First-principles data

| Compound | System | Method | Remark | C_Q (e²qQ/h) of ¹¹⁵In [MHz] |
|---|---|---|---|---|
| amorphous InGaZnO4 (cooled at 270 K/ps) | In atom (bonded to 5 O at 2.05 to 2.39 Å), defect-free, quenched sample 2 | LAK on r2SCAN geometries | such values missed their lab check, which had only other elements; a learned potential made the glass | -248 |